First-principles data

| Compound | Symmetry | System | Theory | Result |
|---|---|---|---|---|
| La6ZnIn5 | Cmmm, no. 65 | - | PBEsol | lattice constant a 5.463 Å; lattice constant b 16.40 Å; lattice constant c 7.745 Å; density 7.050 g/cm³; mean distance to the nearest neighbour 3.310 Å; shortest distance between two atoms 3.277 Å |
| PbCdSnTe3 | Imm2, no. 44 | - | r²SCAN | lattice constant a 4.475 Å; lattice constant b 6.394 Å; lattice constant c 13.34 Å; density 7.144 g/cm³; mean distance to the nearest neighbour 3.081 Å; shortest distance between two atoms 3.018 Å |
| ordered Mg2.5Zn0.5In | C2/m, no. 12 | - | r²SCAN | lattice constant a 6.259 Å; lattice constant b 6.261 Å; lattice constant c 9.266 Å |
| Ta4AlS8 | F-43m | Br substituting for S (3-fold site), 3.12% Br | r²SCAN | lattice constant a 9.994 Å; mean distance from the doped site to its 3 nearest neighbours 2.571 Å; change in volume per atom 0.534 % |
| Hf3GaN2 | P63/mmc | - | r²SCAN | lattice constant a 3.182 Å; lattice constant c 19.28 Å |
| ordered In0.2Al0.8N | I-4, no. 82 | Ge-for-N substitution (next to 3 Al and 1 In), on 1 of 20 sublattice sites | r²SCAN | lattice constant a 7.170 Å; lattice constant c 4.573 Å; mean distance from the doped site to its 4 nearest neighbours 2.324 Å; change in volume per atom 4.132 % |
| ScZr2PdCu2Al3 | Amm2, no. 38 | Cd-for-Pd substitution, on 1 of 4 sublattice sites | r²SCAN | lattice constant a 4.071 Å; lattice constant b 11.41 Å; lattice constant c 6.634 Å; mean distance from the doped site to its 9 nearest neighbours 2.761 Å; change in volume per atom 1.118 % |
| SrRuO3 | R-3c, no. 167 | - | r²SCAN | lattice constant a 5.598 Å; lattice constant c 13.41 Å |